IrO2 adsorbed on Ir(211) was studied in rev-vdW-DF2, where its shortest bond from adsorbate Ir to surface Ir equals 2.61 Å, its shortest bond from adsorbate O to surface Ir equals 2.04 Å and its longest Ir-O bond length within the adsorbate equals 1.99 Å.